RPBE gives the BaPd2Zn2(111) surface (Fddd) (remark: on (111), next to Ba, Pd and Zn) a DFT-RPBE O2 dissociation barrier relative to the adsorbed molecule of 0.312 eV, a dissociative chemisorption energy of O2 with fragments on neighbouring sites at the RPBE level of -4.65 eV and a RPBE transition-state energy for O2 dissociation of -2.08 eV.